First-principles data

1. a-InGaZnO (In:Ga:Zn = 3:1:2), In atom (neighbours O at 2.07, 2.08, 2.16, 2.41 and 2.61 Å; H at 1.92 Å; nearest metal Zn at 3.24 Å; 1.92 Å from the defect) at an O vacancy holding one H (charge +1; as H on metal; the missing O was bonded to 3 In; nearest metals In at 2.0 Å, In at 2.0 Å, In at 2.2 Å, Ga at 3.5 Å and Zn at 3.7 Å): r2SCAN ΔSCF (remark: not checked against measurements; a learned potential made the glass; without the cell's charged background, about 0.2 eV higher per unit of positive charge) In 3d core-level shift (CLS) from the mean In binding energy in the pristine film 0.31 eV
2. the reaction BH3* + Cl* → BH2* + HCl* on Rh(111) precovered with 4.0 Cl per nm², 1.01 nm² cell: RPBE//rev-vdW-DF2 (remark: only an estimate, as no saddle converged; the top lies below the separated reactants or products) E_TS − E_IS, with the reactants adsorbed separately as the initial state 0.77 eV
3. amorphous Ta₂O₅ layer between TiN(001) electrodes, interface 1: LAK (remark: one small model of the interface; the same calculation in HSE06 failed its lab check on electron barriers) valence band offset between the electrode Fermi level and the oxide VBM 3.52 eV
4. a-HfSiO₄, reaction Hf-O + NH3 → Hf-NH2 + H-O of one molecule with one Hf-O bond, at one 1.93 Å bond picked for a low transition state, with the attacked Hf bonded to 6 O, and the leaving O to 2 Hf at an angle of 144° to the bond, before the molecule comes: r2SCAN+rVV10 (remark: a learned potential made the glass) attacked-Hf Bader charge 2.61 e, Bader charge of the leaving oxygen -1.23 e
5. bare (110)-oriented tungsten surface, C atom (bonded to 3 H and C; one of 2 alike) of intact adsorbed iPrOH, coverage 0.88 per nm²: r2SCAN ΔSCF on r2SCAN+rVV10 geometries (remark: its lab check passed, but had no case like this; the hole is probably overscreened in this small cell) C 1s binding energy (referenced to the Fermi level, calibrated to one measured line) 285.38 eV
6. transformation of H₃PO₄ + Ge(OH)₃(OSiH₃) into P(O)(OH)₂(OGe(OH)₃) + SiH₃(OH) with H2O as the solvent, undissociated molecules at 1 mol/L in pure water, no explicit solvent: PBE0-D3(BJ)/SMD//B3LYP-D4 (remark: checked against only a few measurements) reaction Gibbs energy Δ_rG at 25 °C 6.0 kJ mol⁻¹
7. zincblende Si₀.₅Ge₀.₅, selenium on the silicon site, an ordered alloy, net spin 0 μB at charge +2 and 1 μB at charge +1: DD-r2SCAN (2+/+) thermodynamic transition level above the valence band edge 0.35 eV, (2+/+) thermodynamic transition level below the conduction band edge 0.75 eV
8. W 4-mer on Si(111) with a complete CH₃ termination of one CH₃ on every top Si atom, lowest form found, unreacted with the surface: PBEsol (remark: the same calculation in r2SCAN+rVV10 missed its lab check; rests on an intact structure that is metastable against reacting with the surface) island binding energy per atom with respect to well-separated adatoms (> 0 if bound) 4.28 eV, energy per metal atom referenced to the bulk phase of the metal 4.66 eV, E_bind per atom, free-atom reference (positive = stable) 4.49 eV, ΔE of fission into supported clusters of size 2 and 2 5.72 eV
9. the aqueous cleavage of the Si-O bond of Si(OH)3-OH by H2SO4, 3 further explicit waters, etchant at 1 mol/L, its parts already together, associative path: PBE0-D3(BJ)/SMD//B3LYP-D4 (remark: this method missed its lab check) Gibbs free energy of association of the separated reactants into the reactant complex at 25 °C 8.9 kJ mol⁻¹, relative Gibbs free energy of TS1 (Si-O bond forming and 2 H transfers, 25 °C, separated reactants set to zero) 50.8 kJ mol⁻¹, relative Gibbs energy of intermediate 1 (adduct, 25 °C, separated reactants = 0) 44.2 kJ mol⁻¹, ΔG(IM2) relative to isolated reactants (adduct, T = 25 °C) 45.7 kJ mol⁻¹, Gibbs free energy of TS2 (Si–O bond cleavage) relative to the separated reactants at 25 °C 49.8 kJ mol⁻¹, Gibbs energy ΔG of the post-reactive complex relative to the reactants at infinite separation (25 °C) 16.2 kJ mol⁻¹
10. CH₃CH(CH₃)O(ads) layer on C49-TiSi₂(021) (Si-term., a < c < b), 1.36 nm² cell: RPBE//rev-vdW-DF2 (remark: not checked against measurements; a forced packing, past saturation; lies above a mixture of thinner and denser layers in rev-vdW-DF2) average formation energy ΔE_form per adsorbed species at 6.6 adsorbates/nm², with gaseous CH₄, H₂O and H₂ as references 3.49 eV
11. NH₃-promoted aqueous-phase hydrolysis of the Hf-O linkage in the Hf(OH)₃-OHf(OH)₃ cluster representing HfO₂, 3 further explicit waters, etchant at 1 mol/L, hydrolysis: ωB97M-V/SMD//B3LYP-D4 (remark: this method missed its lab check; includes the metal's uptake of water; the metal may hold too few waters; forms with a further bridge, which can be much lower, were left out) electronic energy of the reactant complex relative to the isolated reactants -208.3 kJ mol⁻¹, classical barrier height for Hf–O bond rupture relative to separated reactants -149.7 kJ mol⁻¹, electronic energy ΔE of the product complex referenced to the free reactants -155.1 kJ mol⁻¹
12. gas-phase reaction SiH3N(C(CH3)(NCH(CH3)2))(CH(CH3)2) → CH3CH(CH3)NC(CH3)NC(CH3)CH3 + SiH4: ωB97M(2)//PBE0-D3(BJ) (remark: not checked against measurements) heat of reaction, ΔH, at 298 K 131.1 kJ mol⁻¹